CsGaTe2 (cesium gallium telluride) (C2/c), (100) face | DFT (r2SCAN) (remark: on (100), C next to Ga, H to Te) | CH4 dissociation barrier starting from the gas-phase molecule at the r2SCAN level 2.688 eV | CH4 dissociation barrier relative to the adsorbed molecule at the r2SCAN level 2.79 eV | CH4 dissociation TS energy (r2SCAN) 2.69 eV | EFS(CH4 dissociation, adjacent fragments, r²SCAN) 1.84 eV
Nd2SiS (I4_1/amd), (001) face | DFT (r2SCAN) (remark: on (001), C next to Nd, H to Nd and Si) | CH4 dissociation barrier starting from the gas-phase molecule at the r2SCAN level 1.306 eV | CH4 dissociation barrier relative to the adsorbed molecule at the r2SCAN level 1.46 eV | CH4 dissociation TS energy (r2SCAN) 1.31 eV | EFS(CH4 dissociation, adjacent fragments, r²SCAN) 0.97 eV
LiPrP (lithium praseodymium phosphide) (P6_3/mmc), (0001) face | DFT (r2SCAN) (remark: on the Pr side of (0001), next to Pr) | CH4 dissociation barrier starting from the gas-phase molecule at the r2SCAN level 0.57 eV | CH4 dissociation barrier relative to the adsorbed molecule at the r2SCAN level 0.71 eV | CH4 dissociation TS energy (r2SCAN) 0.57 eV
AcMg3Zn2 intermetallic (P6/mmm), (10-10) face | DFT (r2SCAN) (remark: on the AcMg side of (10−10), C next to Ac, H to Ac and Mg) | CH4 dissociation barrier starting from the gas-phase molecule at the r2SCAN level 1.084 eV | CH4 dissociation barrier relative to the adsorbed molecule at the r2SCAN level 1.20 eV | CH4 dissociation TS energy (r2SCAN) 1.08 eV
Y2Rh2Si (yttrium rhodium silicide) (Immm), (100) face | DFT (r2SCAN) (remark: on (100), C next to Y, H to Rh and Y) | CH4 dissociation barrier starting from the gas-phase molecule at the r2SCAN level 0.781 eV | CH4 dissociation barrier relative to the adsorbed molecule at the r2SCAN level 0.89 eV | CH4 dissociation TS energy (r2SCAN) 0.78 eV | EFS(CH4 dissociation, adjacent fragments, r²SCAN) -0.16 eV
Ga2SbAs (I-42d), (110) surface | DFT (r2SCAN) (remark: on (110), C next to Ga, H to Sb) | CH4 dissociation barrier starting from the gas-phase molecule at the r2SCAN level 1.786 eV | CH4 dissociation barrier relative to the adsorbed molecule at the r2SCAN level 1.87 eV | CH4 dissociation TS energy (r2SCAN) 1.79 eV | EFS(CH4 dissociation, adjacent fragments, r²SCAN) 0.53 eV
rock-salt HfC (Fm-3m), (100) face | DFT (r2SCAN) (remark: on (100), C next to Hf, H to C and Hf) | CH4 dissociation barrier starting from the gas-phase molecule at the r2SCAN level 1.129 eV
In5As3S3 (Pmm2), (110) face | DFT (r2SCAN) (remark: on (110), C next to In, H to In and S) | CH4 dissociation barrier starting from the gas-phase molecule at the r2SCAN level 1.541 eV | CH4 dissociation barrier relative to the adsorbed molecule at the r2SCAN level 1.69 eV | CH4 dissociation TS energy (r2SCAN) 1.54 eV
ZrMnAl intermetallic (Amm2), (100) face | DFT (r2SCAN) (remark: on the MnAl2 side of (100), next to Mn) | CH4 dissociation barrier starting from the gas-phase molecule at the r2SCAN level 1.148 eV | CH4 dissociation TS energy (r2SCAN) 1.15 eV
NaFeTi3O8 (sodium iron titanium oxide) (Cm), (010) face | DFT (r2SCAN) (remark: on (010), C next to Fe, H to Fe and O) | CH4 dissociation barrier starting from the gas-phase molecule at the r2SCAN level 1.25 eV | CH4 dissociation barrier relative to the adsorbed molecule at the r2SCAN level 1.43 eV | CH4 dissociation TS energy (r2SCAN) 1.25 eV
C54 TiSi2 (Fddd), (001) surface | DFT (r2SCAN) (remark: on (001), next to Ti) | CH4 dissociation barrier starting from the gas-phase molecule at the r2SCAN level 0.773 eV | CH4 dissociation barrier relative to the adsorbed molecule at the r2SCAN level 0.99 eV | CH4 dissociation TS energy (r2SCAN) 0.77 eV
ScGe (scandium germanide) (Cmcm), (010) face | DFT (r2SCAN) (remark: on (010), next to Sc) | CH4 dissociation barrier starting from the gas-phase molecule at the r2SCAN level 1.152 eV | CH4 dissociation barrier relative to the adsorbed molecule at the r2SCAN level 1.32 eV | CH4 dissociation TS energy (r2SCAN) 1.15 eV | EFS(CH4 dissociation, adjacent fragments, r²SCAN) 0.67 eV